First-principles data

1. Hf6C (space group P-31m, No. 162): r2SCAN meta-GGA theoretical density 12.78 g cm⁻³, energy relative to competing phases 52 meV per atom, cohesive energy Ec 6.88 eV atom⁻¹, density of states at the Fermi level 0.53 per eV per atom
2. CrFe3B2 (space group Fmm2, No. 42): revTPSS theoretical density 7.67 g cm⁻³, density of states at the Fermi level 0.70 per eV per atom
3. Ca2Ni5Cu12 (space group R-3m): r2SCAN meta-GGA theoretical density 7.60 g cm⁻³, energy relative to competing phases 14 meV per atom, cohesive energy Ec 3.96 eV atom⁻¹, density of states at the Fermi level 0.43 per eV per atom
4. B2 CaCd: r2SCAN+rVV10 theoretical density 4.64 g cm⁻³, energy relative to competing phases -40 meV per atom, cohesive energy Ec 2.14 eV atom⁻¹, density of states at the Fermi level 0.58 per eV per atom
5. Ca2LaSi4 (space group Immm, No. 71): r2SCAN meta-GGA theoretical density 3.47 g cm⁻³, energy relative to competing phases 3 meV per atom, cohesive energy Ec 4.47 eV atom⁻¹, density of states at the Fermi level 0.41 per eV per atom
6. Ta6W5Ru (space group Immm): r2SCAN meta-GGA theoretical density 17.55 g cm⁻³, energy relative to competing phases 2 meV per atom, cohesive energy Ec 8.01 eV atom⁻¹, density of states at the Fermi level 0.48 per eV per atom
7. BaAg2SiTe4 (space group I222): r2SCAN+rVV10 theoretical density 5.88 g cm⁻³, energy relative to competing phases 13 meV per atom, cohesive energy Ec 3.54 eV atom⁻¹
8. ZrTaB4 (space group P6/mmm): r2SCAN meta-GGA theoretical density 9.05 g cm⁻³, energy relative to competing phases 13 meV per atom, cohesive energy Ec 7.29 eV atom⁻¹, density of states at the Fermi level 0.21 per eV per atom